First-principles data

Cu4In3Na2 (C2/m) by r²SCAN => density 6.67 g/cm³, energy above competing phases 223 meV/atom, cohesive energy 2.69 eV/atom, states at Fermi level 0.28 per eV per atom